## MoN$_4$TaW$_2$ (11$\bar{2}$0) [No. 187], film thickness 4.3 Å
hybrid DFT (HSE06) results
workfunction: 4.06 eV

## TaOI2 [C2/m]
HISS results
average electron effective mass: 0.78 m₀

## AgIn4 [I4/m], (110) surface, 9.8 Å film
optB88-vdW results
remark: doubtful: it includes the strain energy of another functional's geometry
specific surface energy: 0.43 J/m^2

## RbTlS [R3m], neutral Tl-on-Rb antisite, 36-atom cell
DFT (PBEsol) results
computed largest energy gap near the Fermi level: 1.524 eV
computed E$_{LUMO}$ − E$_{HOMO}$: 1.524 eV